Crystal, Symmetry, System, Functional, Remark, Result
nitrogen–oxygen-vacancy complex in the vicinity of the Ge(001)–Al2O3 interface, -, "a-Al2O3, 0.4 Å from interface 1 = upper Ge(001) surface in contact with Al2O3", HISS, one site in one model; not checked against measurements, "dissociation energy for release of a free N atom, defect charge q = 0 in both initial and final states 4.62 eV; energy required to remove N as a free atom with EF at the top of the Ge valence band 4.65 eV; Eb vs. free N atom (EF at Ge midgap, positive if bound) 4.77 eV; Eb vs. free N atom (EF = EC of Ge, positive if bound) 5.24 eV"
amorphous phase of In-Ga-Zn-O with 2:1:2 cation stoichiometry, -, "Zn atom (bonded to 5 O at 2.01 to 2.40 Å), no defects, quench #5", HSE06 on r2SCAN geometries, such values missed their lab check; a learned potential made the glass, C_Q(⁶⁷Zn) 17.1 MHz
hexagonal La2O3, P-3m1, "Sb on La's site, net spin 0 μB at charge +2 and 1 μB at charge +1, in a metastable form at charge +1", HISS, one charge is never the lowest (negative U), configuration coordinate displacement ΔQ for the +2/+1 transition 7.66 amu^½ Å; maximum ionic displacement between the +2 and +1 charge states 0.85 Å
CoSi2, Fm-3m, "vacancy-assisted Rh migration, occupying the Co lattice site, associated with a missing Co atom", r2SCAN, -, q_Bader(Rh) at the transition state -1.56 e; transition-state rhodium magnetic moment 0 μB; V_rel (saddle point) 9.4 Å³; shortest Rh-Si interatomic distance at the saddle point 2.37 Å; shortest Rh-Co interatomic distance at the saddle point 2.75 Å
amorphous HfO2 with 6.7 F per nm², -, "O atom (bonded to H and C, and to Hf of the surface; donating an H bond to F) of intact adsorbed MeOH, coverage 0.84 per nm²", r2SCAN ΔSCF on r2SCAN+rVV10 geometries, "its lab check passed, but had no case like this; one small patch, and a learned potential made the glass; the surface is metastable, as it has a lower form; a bond of the surface opens", "O 1s binding energy (referenced to the vacuum level of the adsorbate-free surface, calibrated to one measured line) 539.54 eV; O 1s relative binding energy (substrate line set to zero) 3.91 eV; initial-state contribution to the O 1s core-level shift relative to the substrate peak 2.10 eV; O 1s core-level shift from the substrate line (final-state part only) 1.81 eV"
reaction Rh(MeCp)(chd)* → Rh(cyclo[CH2CHCHCHCHCH])(MeCp)* + H* on Rh(100), -, "chd: 1,3-cyclohexadiene", rev-vdW-DF2, "this method missed its lab check; a lower path, on which other bonds change too, may exist", "apparent activation barrier, referenced to the gas-phase reactant -0.90 eV"
RuSi, Pm-3m, "sheared along [-1-11] on (123), cell otherwise free to relax", PBEsol, past the first instability in r2SCAN, true (Cauchy) shear stress when sheared by 17.5% 18.4 GPa; true (Cauchy) shear stress when sheared by 19.2% 18.5 GPa; true (Cauchy) shear stress when sheared by 21% 18.4 GPa; true (Cauchy) shear stress when sheared by 24.5% 17.7 GPa
"aqueous conversion of [Ce(C10H13N2O8)(H2O)2] (distorted dodecahedral, doublet, ligand bound by 2 amine N and 4 carboxyl O, protonated at carboxyl O) to [Ce(C10H13N2O8)(H2O)] (pentagonal bipyramidal, doublet, ligand bound by 2 amine N and 4 carboxyl O, protonated at carboxyl O)", -, "balanced by liquid water; ligand, in any protonation state: ethylenediaminetetraacetate", ωB97M-V/SMD//B3LYP-D4 with no outer waters, not checked against measurements, Gibbs energy change under standard-state conditions at 25 °C 6.3 kJ/mol
am-Ga2O3, -, "O atom (bonded to 3 Ga; 3.00 Å from the defect) at interstitial H (charge +1; as a hydroxyl; nearest metals Ga at 2.4 Å, Ga at 2.4 Å, Ga at 2.8 Å, Ga at 3.0 Å and Ga at 3.3 Å)", HSE06 on r2SCAN geometries, such values missed their lab check; a learned potential made the glass, C_Q(¹⁷O) 6.44 MHz
InP, -, "C diffusing interstitially, path: the lowest for long-range travel, charge +2", r2SCAN, a rival form or path lies close; this method missed its lab check, "lowest principal value of the migration dipole tensor, P_saddle − ⟨P_ground⟩ with the ground state averaged over its orientations (positive when it dilates the lattice) -8.0 eV; intermediate principal component of the activation elastic dipole, saddle point minus orientation-averaged ground state (positive if it expands the crystal) -0.3 eV; largest eigenvalue of ΔPij = Pij(saddle) − ⟨Pij(ground state)⟩ averaged over orientations (positive for lattice expansion) 4.3 eV"
monolayer Al2Se2Te in the α-In2Se3 structure with atomic sequence Se–Al–Te–Al–Se from bottom to top, -, coherent polarization reversal at fixed lattice, r2SCAN+rVV10, "not checked against measurements; the gap closes away from the polar form, so it's sensitive to the k-mesh", switching barrier 66.55 meV per 5-atom cell
a Si dangling bond (backed by three Si) near the interface of HfO2 on Si(001), -, "0.7 Å into the Si from interface 2, the lower (001) face of Si against HfO2, total charge -1, reaction: Si-H → H in one of that atom's back bonds", r2SCAN, "one path at one site in one model; a carrier stays in the bands, so the reacting atoms have another charge; the same calculation in HSE06 missed its lab check", Ea (forward) 1.42 eV; backward barrier 0.55 eV; reaction energy 0.87 eV